Within PET-OMAD-S (machine-learned potential), orthorhombic Sr2Cu2CdGe3 [Amm2, orthorhombic] is found to have a bulk elastic modulus of 58 GPa.
trigonal Ga3Al3P4N2 [P3m1, trigonal] was studied in DFT-HSE06, where its bulk elastic modulus equals 108 GPa.
Ca4SeTe3 [Cmmm] was studied in DFT-PBEsol, where its bulk elastic modulus equals 43 GPa.
Within DFT-PBEsol, L12 Cu3Ag [Pm-3m, cubic] is found to have a bulk elastic modulus of 149 GPa.
monoclinic SrMg3PbN4 [Cm, monoclinic] was studied in DFT-PBEsol, where its bulk elastic modulus equals 91 GPa.
monoclinic SrCaS4 [C2/m, monoclinic] was studied in DFT-PBEsol, where its bulk elastic modulus equals 47 GPa.
Sc4SiTe3 [Pm-3m] was studied in DFT-PBEsol, where its bulk elastic modulus equals 76 GPa.
Cd3Be5Se4Te4 [R3m] was studied in PET-OMat-S (machine-learned potential), where its bulk elastic modulus equals 48 GPa.
Y4AuZn [P4/mmm] was studied in DFT-PBEsol, where its bulk elastic modulus equals 56 GPa.
cubic Zr7Te [Fm-3m, cubic] was studied in MACE-MPA-0 (machine-learned potential), where its bulk elastic modulus equals 109 GPa.
Within PET-OMAD-S (machine-learned potential), BaAgIn6 [P4/mmm] is found to have a bulk elastic modulus of 44 GPa.
LaAgSbF [P4/nmm] was studied in PET-MAD-S 1.6 (machine-learned potential), where its bulk elastic modulus equals 74 GPa.